restructured fluorinated hexagonal-La₂O₃(0001) slab with F, after HF adsorption at 0.8 per nm², A = 1.20 nm² per surface cell by r²SCAN+rVV10 (remark: a rebuilt layer, which a real surface needn't reach; from a provisional projection) -> mean ICOHP prior to modification of the retained back-bonds to F and O neighbours, for surface La later bound to 1 newly introduced F -3.14 eV, avg. ICOHP of intact La–F/La–O back bonds, after modification, surface La with 1 added F -3.12 eV